DFT results

Ag3ScGa2Se6 [I-4]
functional: HSE06
crystallographic density D_x: 5.213 g/cm^3
average nearest-neighbour interatomic distance: 2.497 Å
a-axis length: 6.030 Å
c-axis length: 34.41 Å
average distance from the Sc site to its 4 nearest neighbors: 2.575 Å

PtCu5Co4 [P3m1]
functional: PBEsol
crystallographic density D_x: 10.78 g/cm^3
average nearest-neighbour interatomic distance: 2.483 Å
a-axis length: 2.545 Å
c-axis length: 20.55 Å
average distance from the Co site to its 12 nearest neighbors: 2.503 Å